Simulation summary

Within r2SCAN-D4/SMD//B3LYP-D4 with 12 explicit outer waters, the reaction [Ag(C2H8N2)(H2O)2]⁺ + C2H8N2 ⇌ [Ag(C2H8N2)2]⁺ + 2 H2O in water (ligand, in any protonation state: ethylenediamine) (remark: the same calculation in ωB97M-V/SMD missed its lab check; the method's mean absolute error on like measurements is 2.9 log units; a structure keeps a stray imaginary mode) is found to have a log10 of the stability constant at 25 °C of 5.8.
Within ωB97M-V//ωB97X-D3(BJ), the gas-phase dissociation CrCp(CO)2(NO)⁻ → CrCp(CO)2 + NO⁻ (remark: not checked against measurements; the double hybrid and the other functionals disagree; spin-contaminated) is found to have an energy change on dissociation at 0 K of 2.78 eV.
Within HISS, Ta at an interstitial site in beta-Si3N4 (M_tot = 2 μ_B at q = +3, M_tot = 3 μ_B at q = +2) is found to have a mass-weighted lattice relaxation ΔQ between the +3 and +2 charge states of 0.62 amu^½ Å and a largest single-atom relaxation between charge states +3 and +2 of 0.04 Å.
The etch step (*Ge)(*GeH)2Ge• + BCl3(g) → (*Ge)(*GeH)2GeCl + BCl2(g) (the dangling bond taking Cl from BCl3) on H-covered Ge(110) with one adatom bound to each topmost Ge (simulation box with 1.36 nm² in-plane area) was studied in r2SCAN+rVV10, where its dipole change Δμ per cell along the outward surface normal (TS minus starting surface) equals -0.36 e Å, its Hirshfeld charge on the reacting Ge atom at the transition state equals 0.10 e, its Hirshfeld charge on the reacting B atom at the transition state equals 0.06 e, its Hirshfeld charge on the reacting Cl atom at the transition state equals -0.08 e and its Δμ per cell along the outward normal (final minus initial surface, any gaseous product removed) equals -0.15 e Å.
anatase TiO2 with 1 Zn for Ti and 2 Ta for Ti in 16 formula units (lowest arrangement found, stress-free, space group P-4m2) was studied in r2SCAN+rVV10 (remark: not checked against measurements), where its mean bond distance around Ti equals 1.946 Å, its effective CN of Ti atoms equals 5.9, its mean bond distance around Zn equals 2.026 Å, its effective CN of Zn atoms equals 5.4, its mean bond distance around Ta equals 1.971 Å and its effective CN of Ta atoms equals 5.9.
Within HSE06 ΔSCF on r2SCAN+rVV10 geometries, a C atom (in C7H17HfN2O2; bonded to H and 2 O) of the adsorbed product of the step O-Hf(NEtMe)3* + HCOOH → O-Hf(NEtMe)2(O2CH)* + HNEtMe (earlier: Hf(NEtMe)4 binds at O-H and loses NEtMe as HNEtMe) on (101) face of alpha-cristobalite SiO2 carrying 4.9 hydroxyls per square nanometre as single silanols (surface coverage 0.61 nm⁻²) (remark: its lab check passed, but had no case like this; the product may have lower forms; less sure, as electrons probably drifted into a level that the hole pulls down) is found to have a BE(C 1s) relative to E_vac of the surface prior to adsorption (single-line experimental calibration) of 294.89 eV.
Within ωB97M-V//r2SCAN+rVV10, acetic acid adsorbed on Si(100)-(2×1), with one Br on each dimer atom (associative (non-dissociative) adsorption at 0.85 nm⁻²) (remark: not checked against measurements) is found to have an adsorption energy (negative if bound) of -0.32 eV.
Al-site C paired with Al-site La in alpha-Al2O3 (charge +2, spin 1/2, about C1 symmetry, nucleus: O with 4 Al at 1.85 to 1.98 Å, 4.83 Å from the atom with the most spin) was studied in HSE06, where its ¹⁷O hyperfine coupling (Axx + Ayy + Azz)/3 equals -3.34 MHz, its anisotropic ¹⁷O hyperfine coupling constant b (A∥ = a + 2b) equals -3.16 MHz, its ¹⁷O quadrupolar coupling constant CQ equals 2.22 MHz, its quadrupolar asymmetry parameter ηQ equals 0.52, its local spin population from Voronoi analysis equals 0.017 electrons and its site-projected net spin of s character (PAW sphere) equals 0.001 electrons.
Zn interstitial at the Sb-core 30° Shockley partial dislocation in GaSb (F-43m, #216) (Burgers vector 1/6⟨112⟩, line along ⟨110⟩, glide plane (111), core structure: glide set, with its core atoms paired along the line, one defect per 17.3 Å of line) was studied in dielectric-dependent r2SCAN hybrid on r2SCAN geometries (remark: the same calculation in r2SCAN missed its lab check in Si; an electronic state is unsure), where its dislocation binding energy of the defect with charge 0, positive if attractive equals 1.16 eV.
O on P's site next to interstitial H in zinc-blende InP (F-43m) (charge +2, Cs symmetry, local vibrational mode: the highest of 5, mainly a stretch of O-H) was studied in r2SCAN (remark: the structure may be metastable in r2SCAN), where its ω_harm equals 3615 cm-1, its harmonic wavenumber for a supercell of 64 lattice sites with single-k-point sampling equals 3623 cm-1, its harmonic wavenumber with deuterium substituted for the hydrogen atom of the defect equals 2631 cm-1 and its ¹⁸O-labelled mode wavenumber in the harmonic approximation (label replacing the ¹⁶O of the defect) equals 3603 cm-1.
Within r2SCAN molecular dynamics, one impact of a neutral 50 eV Ar atom on bare Si0.5Ge0.5(100)-p(2×2) with asymmetric dimers (0° off-normal, 0 K slab, initial line of flight 0.68 Å from Ge (z = 4.4 Å) and 1.25 Å from Si (z = 5.8 Å), depth z positive into the slab from the outermost host atom) (remark: the slab is thin for this impact; one trajectory, not a mean) is found to have a projectile depth in the 536.8 fs snapshot of 4.12 Å.
One N2 molecule in Sc2O3 in non-crystalline form (at one cell's bottleneck, in a ring of 5 Sc and 5 O atoms, centred 1.63 Å from the nearest atom of the undisturbed glass, closest contact N to O 2.22 Å, at the transition state) was studied in r2SCAN+rVV10 (remark: a learned potential made the glass; bonds of the glass change; for the intact gas, which may also react with the glass; a lower path may be missing), where its highest harmonic frequency from the guest-only partial Hessian equals 2230 cm-1, its rigid-host harmonic frequency ω of guest mode 2 (in descending order of frequency) equals 430 cm-1, its harmonic vibrational frequency of the guest's 3rd highest mode with the glass atoms frozen equals 340 cm-1, its 4th largest harmonic wavenumber of the guest species with the host immobilized equals 290 cm-1 and its 5th largest harmonic wavenumber of the guest species with the host immobilized equals 190 cm-1.
Within r2SCAN, an O atom (bonded to 2 Ga and 1 Zn; 3.79 Å from the defect) at an O vacancy with one H 2.4 Å away (charge -1; as H on metal; the missing O was bonded to 3 Ga; the metals nearest to the vacant site are Ga at 1.5 Å, Ga at 1.7 Å, Ga at 2.1 Å, Ga at 3.1 Å and Zn at 3.4 Å) in amorphous Ga-Zn oxide (Ga:Zn = 5:1) (remark: not checked against measurements; a learned potential made the glass; metals trap two of the electrons; without the cell's charged background, about 0.2 eV higher per unit of positive charge; with the core hole its sign may differ) is found to have an O 1s binding energy shift in the initial-state approximation, relative to the O mean in the pristine film of -0.37 eV and an initial-state oxygen 1s core-electron binding energy minus that of the same atom without the defect of -0.01 eV.
Within HSE06, Sn-site Tc in rutile SnO2 (P4_2/mnm, #136) (charge +2, spin 1/2, about D2h symmetry, nucleus: O with 3 Sn at 2.05 to 2.07 Å, 3.62 Å from the atom with the most spin, mean of 4 alike) is found to have a ¹⁷O hyperfine coupling (Axx + Ayy + Azz)/3 of -1.02 MHz, an anisotropic ¹⁷O hyperfine coupling constant b (A∥ = a + 2b) of -0.41 MHz, a ¹⁷O quadrupolar coupling constant CQ of 6.74 MHz, a quadrupolar asymmetry parameter ηQ of 0.07 and a local spin population from Voronoi analysis of 0.001 electrons.
Within binary-encounter-Bethe (BEB) theory on G0W0 levels//ωB97X-D3(BJ), gaseous C3F3 (name: trifluoropropargyl radical) (remark: not checked against measurements) is found to have a Maxwellian electron-impact ionization rate coefficient at Te = 2 eV of 1.2e-16 m³/s, a Maxwellian electron-impact ionization rate coefficient at Te = 3 eV of 1e-15 m³/s, a Maxwellian electron-impact ionization rate coefficient at Te = 5 eV of 7.4e-15 m³/s and a Maxwellian electron-impact ionization rate coefficient at Te = 10 eV of 4.4e-14 m³/s.
the aqueous-phase reaction H2O2 + Si(OH)3(Si(GeH3)3) -> H2O + Si(OH)3(OSi(GeH3)3) (pure water as a continuum only, non-dissociated solutes at 1 mol/L) was studied in LC-ωPBE-D3(BJ)/SMD//B3LYP-D4 (remark: checked against only a few measurements), where its free-energy change ΔG from reactants to products at 25 °C equals -503.8 kJ mol⁻¹.
Within HSE06 ΔSCF on r2SCAN+rVV10 geometries, a P atom (bonded to 3 H, and to Hf of the surface) of intact adsorbed PH3 on fluorinated monoclinic HfO2(-111), with 18.3 F per nm² (coverage 0.76 per nm²) (remark: its lab check passed, but had no case like this; the surface is metastable, as it has a lower form; a bond of the surface opens) is found to have a BE(P 2p3/2) relative to E_vac of the surface prior to adsorption (single-line experimental calibration) of 137.55 eV.
thermal ALD of ZrAl3 on Al-terminated D023-ZrAl3(110) from ZrCpCl3, then Al(CH3)3, then H2 (doses: 10 Pa for 2 s then 100 Pa for 10 s then 100 Pa for 10 s, with 5 s purges) was studied in a mean-field microkinetic model on rev-vdW-DF2 (worse than guessing on published processes) (remark: this model missed its lab check; the model has no sink for the precursor's carbon, so any that stays limits growth; no growth of ZrAl3, with solid ZrC favoured; that may be false, as this functional puts deposition too far uphill; not yet steady), where its net growth per cycle of aluminum at a deposition temperature of 300 °C equals -0.0055 atoms/nm² and its net growth per cycle of zirconium at a deposition temperature of 300 °C equals 0.00 atoms/nm².
a V_In defect in the vicinity of the interface between Al2O3 and the As-terminated (001) surface of In0.5Ga0.5As (5.4 Å into In0.5Ga0.5As from interface 2, lower As-terminated (001) In0.5Ga0.5As against Al2O3, site bonded to 4 As) was studied in HISS (remark: one site in one model; the defect moves or rebonds away from this site; the same calculation in HSE06 missed its lab check), where its effective correlation energy U_eff at charge state +2 equals -0.10 eV, its effective correlation energy U_eff at charge state +1 equals 0.44 eV and its effective correlation energy U_eff at charge state 0 equals -0.31 eV.
H_i in a-In-Zn-O (In:Zn = 5:1) (independent structural model 5 with 174 atoms) was studied in DD-PBE0 + transition-state theory with r2SCAN prefactors (remark: a learned potential made the glass; the activation energy is too high, to judge by measurements), where its log10 of the diffusion pre-exponential factor D0 in cm²/s, charge state +1, 100 to 400 °C equals -0.3.
The band of the symmetric N-H stretch of weakly hydrogen-bonded NH2 bonded to Al (4 modes per cell) at the reacting site before the step N-H* + Hf(NMe2)4 → N-Hf(NMe2)3* + HNMe2 on saturated AlN(10-10) with one Al–NH2 bond per topmost Al and one N–H bond per topmost N (computational cell 0.9 nm² in area) was studied in r2SCAN+rVV10 (remark: not checked against measurements), where its absolute IR intensity A per cell (E-field perpendicular to the surface) equals 1.0 km/mol.
Within DD-r2SCAN, a substitutional Be atom paired with a vacancy in diamond (C) (M_tot = 0 μ_B at q = 0, M_tot = 1 μ_B at q = -1) is found to have an acceptor level (0/-) above Ev of 2.05 eV and an acceptor level (0/-) below Ec of 3.54 eV.
the wet-etch step in which aqueous H2O2 breaks the Ti-O bond of the TiO2 cluster model Ti(OH)2F-OTi(OH)3 while keeping its own O-O bond (explicit solvation by 3 further H2O, 1 mol dm⁻³ etchant, mechanism in which the metal first coordinates the new ligand) was studied in ωB97M-V/SMD//B3LYP-D4 (remark: this method missed its lab check; includes the metal's uptake of water; the metal may hold too few waters; forms with a further bridge, which can be much lower, were left out), where its Gibbs free energy at 25 °C of the 3rd intermediate (bond uncleaved, newly coordinated non-aqua ligand on the metal) minus that of the isolated reactants equals -42.3 kJ mol⁻¹, its G_rel of the 4th TS (Ti–O bond-breaking step, 25 °C, separated reactants as reference) equals -10.3 kJ mol⁻¹ and its ΔG of the product complex vs. separated reactants (25 °C) equals -20.3 kJ mol⁻¹.
Within one-shot HSE06 on r2SCAN+rVV10 orbitals and geometries, a free-standing β-Ga2O3 (100) slab (C2/m phase) with 6 cation layers (clean 2×1 slab cell, 1 Sc replacing Ga per 35 Å² cell, dopants one cation layer below the surface, indices w.r.t. the 12.2 × 3.0 × 5.8 Å cell) (remark: not checked against measurements) is found to have a solution energy (taking up bixbyite Sc2O3 and giving off β-Ga2O3) of 0.166 eV per Sc.
Within LAK ΔSCF on r2SCAN geometries, a Ga atom (neighbours O at 1.84, 1.85, 1.90 and 2.11 Å; H at 1.76 Å; nearest metal Ga at 2.88 Å; 1.76 Å from the defect) at interstitial H (charge -1; as H on metal; nearest metals Ga at 1.8 Å, In at 1.9 Å, In at 3.0 Å, In at 3.6 Å and In at 3.7 Å) in amorphous In-Ga oxide (In:Ga = 1:1) (remark: not checked against measurements; a learned potential made the glass; usually not the lowest form at this charge; includes a lasting rearrangement of the glass; without the cell's charged background, about 0.2 eV higher per unit of positive charge) is found to have a ΔBE(Ga 2p) relative to the Ga mean in the defect-free film of 0.07 eV.
Within DD-RSH-CAM, Au at an interstitial site in In4AsP3 (P-43m, #215) (atomically ordered alloy) (remark: a lower state may be missing; this method missed its lab check) is found to have a max. stable charge state q of 1 e and a lowest stable charge state q of 0.00 e.
Si-site As paired with Si-site vanadium in 4H-SiC (hk configuration on Si sites, total magnetic moment 1 μ_B for q = +1 and 2 μ_B for q = 0) was studied in r2SCAN (remark: such values missed their lab check), where its FWHM at 0 K of the luminescence from electron capture by a centre of charge +1 equals 0.39 eV and its PL band width W(0 K) for hole capture by the 0 state equals 0.39 eV.
OH on CO-precovered Ir(211) (9.1 CO/nm²) (slab area 1.09 × 10⁻¹⁴ cm² per cell) was studied in rev-vdW-DF2, where its closest O(ads)–Ir(surf) contact equals 1.93 Å and its adsorbate O–H bond length equals 0.98 Å.
The reaction Ge-Ge + NH3 → Ge-NH2 + H-Ge of one molecule with one Ge-Ge bond in GeSe in non-crystalline form (at one 2.5 Å bond picked for a low transition state and for a low product, with the attacked Ge bonded to 3 Se and 1 Ge, and the leaving Ge to 4 Ge at angles of 82°, 107° and 112° to the bond) was studied in r2SCAN on r2SCAN+rVV10 geometries (remark: not checked against measurements; a learned potential made the glass), where its reactant complex energy with respect to the isolated molecule and the empty glass equals 0.16 eV.
Within HSE06 on r2SCAN geometries, an O atom (bonded to 2 In, 1 Ga and 1 Zn; to 2 In and 1 Ga without the defect; 3.08 Å from the defect) at interstitial H (charge -1; as a hydroxyl; nearest metals Ga at 2.4 Å, Ga at 2.5 Å, In at 2.6 Å, Ga at 2.7 Å and In at 2.9 Å) in amorphous InGaZnO_x (In/Ga/Zn molar ratio 2/3/1) (remark: such values missed their lab check; a learned potential made the glass; it may ionize in a larger cell; metals trap two of the electrons, and in HSE06 such forms are almost never as stable as charge +1) is found to have an oxygen-17 quadrupolar coupling C_Q of 4.18 MHz.
Within RPBE//rev-vdW-DF2, the reaction Hf(CH3O)(MeCp)2(CH3)(NH2)* + H* → Hf(CH3O)(MeCp)2(NH2)* + CH4* on Hf/N-terminated HfN(100) (remark: a lower path, on which other bonds change too, may exist; further bonds break past the saddle) is found to have an activation energy Ea (reference: reactants adsorbed separately) of 1.69 eV.
non-polar orthorhombic (Pbcn) HfO2 with Mg on 6.25% of the cation sites and Ta on 12.5% of the cation sites (stress-free, one quasi-random Hf26Ta4Mg2O64 cell) was studied in PBEsol (remark: not checked against measurements), where its calculated energy band gap (counting any defect levels) equals 3.91 eV.